Computed values

* 2H-MoSe2 (P63/mmc) with Sb on 6.25% of the Se sites (2.0×10²¹ cm⁻³), bulk layered crystal, periodic array of neutral dopants, at the undoped r2SCAN+rVV10 lattice, site symmetry 3m: r2SCAN+rVV10 (remark: not checked against measurements) mean nearest-neighbor distance of Sb 2.750 Å, displacement of Sb from the lattice site 0.27 Å, magnetic moment per dopant 0.65 μB, mean nearest-neighbor distance of the replaced atom in the undoped host 2.530 Å